When Hf2GaN [R3m] is calculated with DFT (PBEsol), the compression modulus is 167 GPa.

When monoclinic ordered Sr1.75Ca0.25As [C2/m] is calculated with DFT (PBEsol), the compression modulus is 34 GPa.

When cubic Ga4BiSb3 [P-43m] is calculated with r2SCAN meta-GGA, the compression modulus is 51 GPa.

We ran DFT (PBEsol) on cubic Sr3InO [Pm-3m] and found that its compression modulus is 42 GPa.

When trigonal ordered Ga1.5Al1.5N2As [P3m1] is calculated with DFT (PBEsol), the compression modulus is 110 GPa.

When cubic RbVCl6 [F-43m] is calculated with DFT (PBEsol), the compression modulus is 8 GPa.

When tetragonal LiIn2SbTe2 [I-4m2] is calculated with PET-OMAD-S (machine-learned potential), the compression modulus is 28 GPa.

When tetragonal ordered AgNiAs0.5P0.5 [P4mm] is calculated with PET-OMat-S (machine-learned potential), the compression modulus is 93 GPa.

We ran HSE06 hybrid DFT on ScHfIrCu [F-43m] and found that its compression modulus is 157 GPa.

We ran DFT-LDA on Ag2HgSiSeTe3 [Cm] and found that its compression modulus is 49 GPa.

We ran r2SCAN meta-GGA on tetragonal Sc3Rh2Zn [P4/mmm] and found that its compression modulus is 116 GPa.

We ran SevenNet-l3i5 (machine-learned potential) on tetragonal FeCo2Sb [I4/mmm] and found that its compression modulus is 161 GPa.